With GGA-PBEsol, we obtain for monoclinic Sn6AsTe3S2 (C2/m, no. 12) (remark: without LO-TO splitting) a maximum zone-center phonon frequency (no LO-TO splitting) of 153 cm-1.
With M06-SX, we obtain for the point defect Ba(Sr) in rhombohedral Sr2ScBiO6 (R-3, no. 148) (1 out of 8) a calculated largest energy gap near the Fermi level of 4.405 eV and a calculated HOMO-LUMO energy gap ΔE_HL of 4.405 eV.
With r2SCAN+D3(BJ), we obtain for the point defect Sn(P) in orthorhombic PNF2 (Cmc21, no. 36) (1 out of 8) an a-axis length of 8.493 Å, a b-axis length of 5.270 Å, a lattice parameter c of 5.033 Å, a doped-site bond distance d_avg, averaged over the 4 nearest neighbours of 1.953 Å and a ΔV_atom/V_atom of 4.886 %.
Calculations on orthorhombic Ga5N2P3 (100) (Imm2, no. 44) (3.6 Å thick) with r2SCAN+D3(BJ) yield a calculated minimum vertical band gap of 2.816 eV.
With ωB97X, we obtain for the neutral point defect Va(N) (3-fold site) in monoclinic SrGeN2 (P21/c, no. 14) (32-atom supercell) a calculated HOMO-LUMO energy gap ΔE_HL of 5.843 eV, a net spin magnetic moment per cell of 1 μ_B and a maximum local spin moment of 0.209 μ_B.
Calculations on a sheet of LaPtI with GGA-PBEsol yield an ionization potential of 5.11 eV.
Calculations on tetragonal Y5SnS4 (I4/m, no. 87) with HSE12s yield a calculated band gap of 0.00 eV.
Calculations on monoclinic ZnCd5S5Se (P2, no. 3) with Stillinger-Weber (force field) yield a volume per atom of 24.4 A^3/atom.
Calculations on tetragonal FeRh5Pt4 (101) (P4/mmm, no. 123) (10.7 Å thick) with GGA-PBEsol (remark: not the ground state) yield a mean distance to the closest neighbouring atom of 2.600 Å, a film thickness t from the outermost nuclear positions of 10.06 Å and a separation of the closest pair of atoms of 2.481 Å.
With r2SCAN+D3(BJ), we obtain for the neutral point defect O(i) in tetragonal Ca2Ir2GaSi (P4mm, no. 99) (24-atom supercell, elemental reference states) a ΔE_f of -4.92 eV.
Calculations on the neutral point defect S(i) in monoclinic In3GaSe2S2 (Cm, no. 8) (24-atom supercell) with HISS yield a calculated largest energy gap near the Fermi level of 2.250 eV and a calculated HOMO-LUMO energy gap ΔE_HL of 2.250 eV.
Calculations on L12 VPd3 with PET-OMat-S (machine-learned potential) (remark: without LO-TO splitting) yield a maximum zone-center phonon frequency (no LO-TO splitting) of 207 cm-1.
Calculations on a neutral Zn vacancy (site 2 of 2) in MgCdZn4O6 (P3) (36-atom cell, from the pure elements) with GGA-PBEsol yield a ΔE_f of 6.10 eV.
Calculations on the neutral point defect P(Al) (next to 3 As and 1 P) in rhombohedral GaAl3P2As2 (R3m, no. 160) (32-atom supercell, elemental reference states) with r2SCAN meta-GGA yield a ΔE_f of 3.17 eV.
With GGA-PBEsol, we obtain for tetragonal InBi3Te4 (I4/mmm, no. 139) an E_form of -0.15 eV per atom.
Calculations on tetragonal Rb2MgCl2Br2 (I4/mmm, no. 139) with r2SCAN meta-GGA yield a harmonic average of the effective mass of holes over crystal directions of 1.947 m0.